{"formula": "methylated amorphous SiO2 with 2.8 × 10¹⁴ Si-CH3/cm² and 1.4 × 10¹⁴ OH/cm² (SiOCH model)", "case": "RuO4 adsorbed on a full inhibitor layer of pivalic acid (bound by tBuCOOH + OH* → C5H9O2* + H2O; 0.7 per nm²), 1.45 nm² cell, gas at 10 Pa", "xc": "transition-state theory on ωB97M-V//r²SCAN+rVV10", "remark": "not checked against measurements; one patch of a glass that a learned potential made; the slab may have a lower form; with estimated vibrations", "log10 θ_eq of the intact molecule at 250 °C, neglecting reactions": -6.4}
{"formula": "amorphous Si3N4 functionalized with fluorine at 4.3 atoms/nm² and NH at 4.3 groups/nm²", "case": "(cyclopentadienyl)tris(dimethylamido)hafnium adsorbed, 1.16 nm² cell, gas at 10 Pa", "xc": "transition-state theory on r²SCAN+rVV10", "remark": "not checked against measurements; one patch of a glass that a learned potential made; the adsorbed molecule has a nearly broken bond; the slab has a lower form", "log10 θ_eq of the intact molecule at 250 °C, neglecting reactions": -9.0}
{"formula": "bare Ru(0001)", "case": "AlCl3 adsorbed, 1.01 nm² cell, gas at 10 Pa", "xc": "transition-state theory on r²SCAN+rVV10", "log10 θ_eq of the intact molecule at 250 °C, neglecting reactions": 0.0}